Calculated properties

aqueous-phase H3O⁺-promoted hydrolysis of the Si–O linkage in Si(OH)3-OH, 4 further explicit waters, etchant at 1 mol/L, associative path
functional: LC-ωPBE-D3(BJ)/SMD//B3LYP-D4
remark: this method missed its lab check; probably too high, as the hydronium must stay beside the bond
G(reactant complex) − G(separated reactants) at 25 °C: 31.4 kJ/mol
Gibbs free energy of the intermediate (adduct) relative to the separated reactants at 25 °C: 64.0 kJ/mol
Gibbs free energy ΔG at 25 °C of the second transition state, involving cleavage of the Si–O bond and 2 hydrogen transfers, referenced to infinitely separated reactants: 70.2 kJ/mol
relative Gibbs energy of the post-reaction complex (25 °C, separated reactants as zero): 20.7 kJ/mol

aqueous-phase H2SO5 oxidation of the Ge-H bond in the Ge(GeH3)3-H cluster model of Ge, 3 further explicit waters, etchant at 1 mol/L, its parts already together, one-step oxidation
functional: r²SCAN-D4/SMD//B3LYP-D4
remark: this method missed its lab check
G(reactant complex) − G(separated reactants) at 25 °C: 30.6 kJ/mol
Gibbs energy at 25 °C of the activated complex (forming Ge···O and H···O, breaking Ge···H and O···O) minus that of the isolated reactants: 55.2 kJ/mol
relative Gibbs energy of the post-reaction complex (25 °C, separated reactants as zero): -357.0 kJ/mol

the aqueous cleavage of the Ti-O bond of Ti(OH)3-OTi(OH)3 (a cluster model of TiO2) by acid hydrolysis with H3O⁺, 6 further explicit waters, etchant at 1 mol/L, hydrolysis
functional: r²SCAN-D4/SMD//B3LYP-D4
remark: this method missed its lab check; includes the metal's uptake of water; the metal may hold too few waters; forms with a further bridge, which can be much lower, were left out
G(reactant complex) − G(separated reactants) at 25 °C: -37.6 kJ/mol
Gibbs energy of the activated complex for titanium–oxygen bond rupture minus that of the isolated reactants at 25 °C: 21.5 kJ/mol
relative Gibbs energy of the post-reaction complex (25 °C, separated reactants as zero): -2.8 kJ/mol

Si(C6H5)(OH)2-OSiH3 cluster (modelling a low-k film or a silane monolayer) undergoing H3O⁺-assisted hydrolysis of its Si-O bond in water, 3 further explicit waters, etchant at 1 mol/L, associative path
functional: LC-ωPBE-D3(BJ)/SMD//B3LYP-D4
remark: this method missed its lab check; probably too high, as the hydronium must stay beside the bond
G(reactant complex) − G(separated reactants) at 25 °C: 31.7 kJ/mol
activation free energy ΔG‡ from the isolated reactants to TS1 at 25 °C (H transfer with formation of the Si-O bond): 79.4 kJ/mol
Gibbs free energy of the intermediate (adduct) relative to the separated reactants at 25 °C: 74.7 kJ/mol
Gibbs free energy of TS2 (Si–O bond cleavage with H transfer) relative to the separated reactants at 25 °C: 74.2 kJ/mol
relative Gibbs energy of the post-reaction complex (25 °C, separated reactants as zero): 51.7 kJ/mol

Si-O bond rupture in the Si(CH2CH2CF3)(OH)2-OSiH3 model cluster by H3PO4-assisted water attack in aqueous solution, representing a low-k film or a silane monolayer, 3 further explicit waters, etchant at 1 mol/L, associative path
functional: PBE0-D3(BJ)/SMD//B3LYP-D4
remark: this method missed its lab check
G(reactant complex) − G(separated reactants) at 25 °C: 28.1 kJ/mol
free-energy difference at 25 °C (first intermediate, an adduct, minus separated reactants): 77.0 kJ/mol
free energy of intermediate 2 (an adduct) with respect to the isolated reactants at 25 °C: 91.3 kJ/mol
Gibbs free energy change from the isolated reactants to the third transition state (coupled Si-O cleavage and H transfer) at 25 °C: 90.5 kJ/mol
relative Gibbs energy of the post-reaction complex (25 °C, separated reactants as zero): 39.9 kJ/mol

Si–Si bond breaking in Si(OH)3–Si(OH)3 by the F⁻ ion in aqueous medium, a molecular cluster model of silicon, 3 further explicit waters, etchant at 1 mol/L, associative path
functional: PBE0-D3(BJ)/SMD//B3LYP-D4
remark: this method missed its lab check
G(reactant complex) − G(separated reactants) at 25 °C: -6.4 kJ/mol
ΔG_TS1 relative to the sum of the isolated reactants (Si–F bond making, T = 25 °C): 30.7 kJ/mol
free-energy difference at 25 °C (first intermediate, an adduct, minus separated reactants): 23.1 kJ/mol
ΔG_TS2 (Si-Si breaking, T = 25 °C, relative to the free reactants): 71.2 kJ/mol
relative Gibbs energy ΔG of INT2 (bond cleaved, incoming group bound to the central atom, 25 °C, separated reactants as zero): 44.6 kJ/mol
relative Gibbs energy of the post-reaction complex (25 °C, separated reactants as zero): -109.0 kJ/mol

the aqueous cleavage of the Hf-N bond of Hf(OH)3-NH2 (a cluster model of the oxidised surface of a nitride of Hf) by HF2⁻, 3 further explicit waters, etchant at 1 mol/L, a path on which the metal first binds the new group
functional: ωB97M-V/C-PCM//B3LYP-D4
remark: this method missed its lab check; includes the metal's uptake of water; the metal may hold too few waters
G(reactant complex) − G(separated reactants) at 25 °C: -124.4 kJ/mol
ΔG_TS1 relative to the sum of the isolated reactants (Hf–F bond making, T = 25 °C): -88.4 kJ/mol
Gibbs free energy at 25 °C of intermediate Int1 (after the metal binds a new ligand other than water, before bond cleavage) referenced to the infinitely separated reactants: -170.1 kJ/mol
Gibbs free energy change ΔG on going from the separated reactants to the second TS (Hf–F bond formation) at 25 °C: -137.3 kJ/mol
relative Gibbs energy ΔG of INT2 (bond uncleaved, incoming non-water group bound to the metal, 25 °C, separated reactants as zero): -210.3 kJ/mol
G_rel of the 3rd TS (Hf-N bond-breaking step, T = 25 °C, zero at isolated reactants): -145.3 kJ/mol

aqueous Ti-O scission with H2SO4 as the etching species (Ti(OH)3-OTi(OH)3 cluster for TiO2), 3 further explicit waters, etchant at 1 mol/L, its parts already together, a path on which the metal first binds the new group
functional: ωB97M-V/C-PCM//B3LYP-D4
remark: this method missed its lab check; includes the metal's uptake of water; the metal may hold too few waters; forms with a further bridge, which can be much lower, were left out
G(reactant complex) − G(separated reactants) at 25 °C: -42.2 kJ/mol
Gibbs free energy at 25 °C of intermediate Int1 (after the metal binds a new ligand other than water, before bond cleavage) referenced to the infinitely separated reactants: -70.4 kJ/mol
G(TS2) − G(separated reactants) for H transfer at 25 °C: -40.2 kJ/mol
relative Gibbs energy ΔG of INT2 (bond uncleaved, incoming non-water group bound to the metal, 25 °C, separated reactants as zero): -55.0 kJ/mol
G_rel of the 3rd TS (Ti-O bond-breaking step, T = 25 °C, zero at isolated reactants): -30.7 kJ/mol
relative Gibbs energy of the post-reaction complex (25 °C, separated reactants as zero): -31.4 kJ/mol

oxidation of the Si-Si bond in the SiH(OSiH3)(SiH3)-SiH3 cluster (a model for the native oxide of silicon) by H2O2 in the presence of NH3 in aqueous medium, 3 further explicit waters, etchant at 1 mol/L, its parts already together, multistep oxidation
functional: ωB97M-V/SMD//B3LYP-D4
remark: this method missed its lab check
G(reactant complex) − G(separated reactants) at 25 °C: 32.4 kJ/mol
Gibbs free energy of the intermediate (adduct) relative to the separated reactants at 25 °C: 24.6 kJ/mol
TS2 free energy relative to the sum of the isolated reactants (Si-O forms as Si-Si and O-O break with H transfer, T = 25 °C): 48.5 kJ/mol
relative Gibbs energy of the post-reaction complex (25 °C, separated reactants as zero): -503.1 kJ/mol

the aqueous cleavage of the Si-O bond of SiF3-OAl(OH)2(H2O) (a cluster model of a silicate of Al) by H3PO4, 3 further explicit waters, etchant at 1 mol/L, associative path
functional: r²SCAN-D4/SMD//B3LYP-D4
remark: this method missed its lab check; includes the metal's uptake of water; the metal may hold too few waters; forms with a further bridge, which can be much lower, were left out
G(reactant complex) − G(separated reactants) at 25 °C: -34.8 kJ/mol
activation free energy ΔG‡ from the isolated reactants to TS1 at 25 °C (H transfer with formation of the Si-O bond): -7.4 kJ/mol
free-energy difference at 25 °C (first intermediate, an adduct, minus separated reactants): -38.6 kJ/mol
Gibbs free energy of TS2 (2 H transfers) relative to the separated reactants at 25 °C: -7.4 kJ/mol
free energy of intermediate 2 (an adduct) with respect to the isolated reactants at 25 °C: -16.0 kJ/mol
free energy of the Si–O bond-forming transition state TS3 relative to the isolated reactants at 25 °C: -8.3 kJ/mol

aqueous cleavage of the Si-O bond of Si(OH)2-O in the ring Si(OH)2O(SiH2O)2 (a cluster model of strained SiO2) by F⁻ with NH4⁺, 3 further explicit waters, etchant at 1 mol/L, its parts already together, associative path
functional: PBE0-D3(BJ)/SMD//B3LYP-D4
remark: this method missed its lab check
G(reactant complex) − G(separated reactants) at 25 °C: 9.5 kJ/mol
ΔG_TS1 relative to the sum of the isolated reactants (Si–F bond making, T = 25 °C): 39.8 kJ/mol
Gibbs free energy of the intermediate (adduct) relative to the separated reactants at 25 °C: 21.1 kJ/mol
ΔG of TS2 vs. separated reactants (Si–O cleavage, 25 °C): 45.9 kJ/mol
relative Gibbs energy of the post-reaction complex (25 °C, separated reactants as zero): 5.4 kJ/mol

Si–N bond cleavage in Si(CH3)2(NH2)-NHSiH3 (SiCN cluster model) by OH⁻ and N(CH3)4⁺ in aqueous solution, 3 further explicit waters, etchant at 1 mol/L, its parts already together, associative path
functional: PBE0-D3(BJ)/SMD//B3LYP-D4
remark: this method missed its lab check
G(reactant complex) − G(separated reactants) at 25 °C: 18.7 kJ/mol
ΔG_TS1 relative to the sum of the isolated reactants (Si–O bond making, T = 25 °C): 68.6 kJ/mol
Gibbs free energy of the intermediate (adduct) relative to the separated reactants at 25 °C: 64.8 kJ/mol
Gibbs free energy of TS2 (Si–N bond cleavage with H transfer) relative to the separated reactants at 25 °C: 78.2 kJ/mol
relative Gibbs energy of the post-reaction complex (25 °C, separated reactants as zero): -24.1 kJ/mol

aqueous cleavage of the Si-O bond of Si(OH)3-OPO(OH)2 (a cluster model of phosphosilicate glass) by HO2⁻ (keeping its O-O bond), 3 further explicit waters, etchant at 1 mol/L, associative path
functional: ωB97M-V/SMD//B3LYP-D4
remark: this method missed its lab check
G(reactant complex) − G(separated reactants) at 25 °C: -90.7 kJ/mol
G_rel of the 1st TS (Si–O formation with 2-fold H transfer, 25 °C, separated reactants as reference): -26.6 kJ/mol
Gibbs free energy of the intermediate (adduct) relative to the separated reactants at 25 °C: -55.4 kJ/mol
ΔG of TS2 vs. separated reactants (Si–O cleavage, 25 °C): -42.7 kJ/mol
relative Gibbs energy of the post-reaction complex (25 °C, separated reactants as zero): -71.8 kJ/mol

hydrolysis of the Mo–O bond in the MoO3 cluster model MoO2(OH)-OMoO2OH by H2O in aqueous solution, 4 further explicit waters, in pure water, hydrolysis
functional: LC-ωPBE-D3(BJ)/SMD//B3LYP-D4
remark: this method missed its lab check; includes the metal's uptake of water; the metal may hold too few waters; forms with a further bridge, which can be much lower, were left out
G(reactant complex) − G(separated reactants) at 25 °C: -4.7 kJ/mol
Gibbs energy of the activated complex for molybdenum–oxygen bond rupture minus that of the isolated reactants at 25 °C: 20.0 kJ/mol
relative Gibbs energy of the post-reaction complex (25 °C, separated reactants as zero): 12.0 kJ/mol

aqueous cleavage of the Si-C bond of Si(OH)2-CH2 in the ring Si(OH)2CH2(SiH2CH2) (a cluster model of SiC or SiCO) by HF2⁻, 3 further explicit waters, etchant at 1 mol/L, associative path
functional: r²SCAN-D4/SMD//B3LYP-D4
remark: this method missed its lab check
G(reactant complex) − G(separated reactants) at 25 °C: 8.8 kJ/mol
ΔG_TS1 relative to the sum of the isolated reactants (Si–F bond making, T = 25 °C): 50.5 kJ/mol
Gibbs free energy of the intermediate (adduct) relative to the separated reactants at 25 °C: 47.5 kJ/mol
Gibbs free energy of TS2 (Si–C bond cleavage with 2 H transfers) relative to the separated reactants at 25 °C: 69.2 kJ/mol
relative Gibbs energy of the post-reaction complex (25 °C, separated reactants as zero): -167.3 kJ/mol

Si–N bond cleavage in Si(NH2)2(OH)-NHSiH3 (silicon nitride cluster model) via acid hydrolysis with aqueous H3O⁺, 2 further explicit waters, etchant at 1 mol/L, associative path
functional: r²SCAN-D4/SMD//B3LYP-D4
remark: this method missed its lab check
G(reactant complex) − G(separated reactants) at 25 °C: -32.9 kJ/mol
ΔG_TS1 relative to the sum of the isolated reactants (Si–O bond making, T = 25 °C): -11.0 kJ/mol
free-energy difference at 25 °C (first intermediate, an adduct, minus separated reactants): -25.3 kJ/mol
Gibbs free energy of TS2 (3 H transfers) relative to the separated reactants at 25 °C: -25.2 kJ/mol
free energy of intermediate 2 (an adduct) with respect to the isolated reactants at 25 °C: -80.9 kJ/mol
Gibbs free energy change for forming the third intermediate (adduct) from the isolated reactants at 25 °C: -42.1 kJ/mol

cleavage of Si–P in Si(OH)3–PH2 by HF2⁻ (aq.), phosphorus-doped Si cluster model, 3 further explicit waters, etchant at 1 mol/L, associative path
functional: r²SCAN-D4/SMD//B3LYP-D4
remark: this method missed its lab check
G(reactant complex) − G(separated reactants) at 25 °C: 0.1 kJ/mol
ΔG_TS1 relative to the sum of the isolated reactants (Si–F bond making, T = 25 °C): 47.0 kJ/mol
free-energy difference at 25 °C (first intermediate, an adduct, minus separated reactants): 25.5 kJ/mol
ΔG of TS2 vs. separated reactants (Si–P cleavage, 25 °C): 37.3 kJ/mol
relative Gibbs energy ΔG of INT2 (bond cleaved, incoming group bound to the central atom, 25 °C, separated reactants as zero): 13.9 kJ/mol
relative Gibbs energy of the third transition state (hydrogen transfer, 25 °C, separated reactants = 0): 11.7 kJ/mol

reaction of HF with the zirconium silicate model compound ZrF3-OSi(OH)3 to break the Zr–O bond under aqueous conditions, 3 further explicit waters, etchant at 1 mol/L, a path on which the metal first binds the new group
functional: PBE0-D3(BJ)/SMD//B3LYP-D4
remark: this method missed its lab check; includes the metal's uptake of water; the metal may hold too few waters; forms with a further bridge, which can be much lower, were left out
G(reactant complex) − G(separated reactants) at 25 °C: -53.5 kJ/mol
activation free energy ΔG‡ from the isolated reactants to TS1 at 25 °C (H transfer with formation of the Zr-F bond): -16.9 kJ/mol
Gibbs free energy at 25 °C of intermediate Int1 (after the metal binds a new ligand other than water, before bond cleavage) referenced to the infinitely separated reactants: -62.2 kJ/mol
G(TS2) − G(separated reactants) for H transfer at 25 °C: -62.9 kJ/mol
relative Gibbs energy ΔG of INT2 (bond uncleaved, incoming non-water group bound to the metal, 25 °C, separated reactants as zero): -63.0 kJ/mol
G_rel of the 3rd TS (Zr-O bond-breaking step, T = 25 °C, zero at isolated reactants): -37.6 kJ/mol

Zr–N hydrolysis step in wet etching of surface-oxidized zirconium nitride by aqueous acid (H3O⁺ on the ZrF3-NHZr(OH)3 cluster), 3 further explicit waters, etchant at 1 mol/L, hydrolysis
functional: ωB97M-V/SMD//B3LYP-D4
remark: this method missed its lab check; includes the metal's uptake of water; the metal may hold too few waters; forms with a further bridge, which can be much lower, were left out
G(reactant complex) − G(separated reactants) at 25 °C: -190.0 kJ/mol
ΔG(TS) relative to separated reactants (Zr–N bond breaking, H transfer, 25 °C): -127.5 kJ/mol

aqueous reaction Si(OH)3-NHSiH3 + OH⁻ (Si–N scission, SiN_x cluster model), no further explicit waters, etchant at 1 mol/L, associative path
functional: r²SCAN-D4/SMD//B3LYP-D4
remark: this method missed its lab check; with so few waters the separated reactants lie too high, so the etchant seems too reactive
G(reactant complex) − G(separated reactants) at 25 °C: -58.9 kJ/mol
ΔG_TS1 relative to the sum of the isolated reactants (Si–O bond making, T = 25 °C): 0.3 kJ/mol
Gibbs free energy of the intermediate (adduct) relative to the separated reactants at 25 °C: -40.1 kJ/mol
Gibbs free energy of TS2 (Si–N bond cleavage with H transfer) relative to the separated reactants at 25 °C: 10.1 kJ/mol
relative Gibbs energy of the post-reaction complex (25 °C, separated reactants as zero): -69.2 kJ/mol

Ge-Ge bond oxidation by aqueous H2O2 in wet etching of germanium (modeled as a GeH2(GeH3)-GeH3 cluster), 4 further explicit waters, etchant at 1 mol/L, one-step oxidation
functional: ωB97M-V/C-PCM//B3LYP-D4
remark: this method missed its lab check
G(reactant complex) − G(separated reactants) at 25 °C: 47.5 kJ/mol
Gibbs energy of the transition state relative to the separated reactants (2 Ge-O bonds form, Ge-Ge breaks and O-O breaks, 25 °C): 168.3 kJ/mol
relative Gibbs energy of the post-reaction complex (25 °C, separated reactants as zero): -315.2 kJ/mol

Si-O bond breaking by HF2⁻(aq) in SiO2 modeled as a Si(OH)2F-OSiH3 cluster, no further explicit waters, etchant at 1 mol/L, associative path
functional: PBE0-D3(BJ)/SMD//B3LYP-D4
remark: this method missed its lab check; with so few waters the separated reactants lie too high, so the etchant seems too reactive
G(reactant complex) − G(separated reactants) at 25 °C: -12.9 kJ/mol
ΔG_TS1 relative to the sum of the isolated reactants (Si–F bond making, T = 25 °C): 13.7 kJ/mol
Gibbs free energy of the intermediate (adduct) relative to the separated reactants at 25 °C: -2.8 kJ/mol
Gibbs free energy of TS2 (Si–O bond cleavage with H transfer) relative to the separated reactants at 25 °C: 28.1 kJ/mol
relative Gibbs energy of the post-reaction complex (25 °C, separated reactants as zero): -17.4 kJ/mol

the aqueous cleavage of the Y-O bond of YF2(H2O)-OY(OH)2(H2O) (a cluster model of Y2O3) by HF with H3O⁺, 3 further explicit waters, etchant at 1 mol/L, its parts already together, a path on which the metal first binds the new group
functional: LC-ωPBE-D3(BJ)/SMD//B3LYP-D4
remark: this method missed its lab check; includes the metal's uptake of water; the metal may hold too few waters; forms with a further bridge, which can be much lower, were left out
G(reactant complex) − G(separated reactants) at 25 °C: -190.7 kJ/mol
ΔG_TS1 relative to the sum of the isolated reactants (Y–F bond making, T = 25 °C): -168.0 kJ/mol
relative Gibbs energy of the post-reaction complex (25 °C, separated reactants as zero): -195.1 kJ/mol

aqueous cleavage of the Si-O bond of Si(OH)2-O in the ring Si(OH)2O(SiH2O)4 (a cluster model of SiO2) by F⁻ with NH4⁺, 3 further explicit waters, etchant at 1 mol/L, its parts already together, associative path
functional: LC-ωPBE-D3(BJ)/SMD//B3LYP-D4
remark: this method missed its lab check
G(reactant complex) − G(separated reactants) at 25 °C: 4.6 kJ/mol
ΔG_TS1 relative to the sum of the isolated reactants (Si–F bond making, T = 25 °C): 38.9 kJ/mol
Gibbs free energy of the intermediate (adduct) relative to the separated reactants at 25 °C: 19.3 kJ/mol
ΔG of TS2 vs. separated reactants (Si–O cleavage, 25 °C): 62.5 kJ/mol
relative Gibbs energy of the post-reaction complex (25 °C, separated reactants as zero): 31.9 kJ/mol